First-principles data

crystal	space group	case	theory	remark	heat of formation [eV per atom]	experimental value
Al3 Ta1	P4/mmm	-	DFT-PBEsol	-	-0.10	Al3 Ta1 (I4/mmm): formation enthalpy = -26.1 kcal/mol (298 K)
Hg1 Mg1 O3 Zn1	P3m1	-	DFT-PBEsol	-	-1.40	-
Ge2 Hf1 Ti1	Amm2	-	PET-MAD-S 1.6 (machine-learned potential)	-	-0.45	-
Ge1 Si4 Sn3	Cm	-	r²SCAN+rVV10	-	0.15	-
Ag2 Ge1 Li1	Fm-3m	-	DFT-PBE	-	-0.17	-
Ba1 Se6 Sr1 Zr2	P-6m2	-	SevenNet-0 (machine-learned potential)	-	-1.55	-
Al1 Mn1 O6 Sr2	P4/mmm	-	DFT-PBEsol	-	-2.58	-
Na1 Sb1 Te2	P3m1	-	DFT-PBE	doubtful: it includes the strain energy of another functional's geometry	-0.33	-
Ge2 Sb2 Te5	P-1	P-1 chemical order, 50% hetero-pairs	DFT-PBEsol	-	-0.07	Ge2 Sb2 Te5 (layered tetradymite-like, P-3m1): formation enthalpy = -96.16 kJ/mol, or -0.1107 eV/atom (298 K, silver-saturated, extrapolated from 455-505 K, EMF of galvanic cells)
Cl3 Mn2 N3 Sc2	P-6m2	-	DFT-PBE	-	-0.83	-
Hf1 O6 Pb2 Ti1	R3m	-	DFT-PBE	doubtful: it includes the strain energy of another functional's geometry	-2.41	-
NbNCl	Pmn21	-	DFT-PBEsol	-	-1.07	-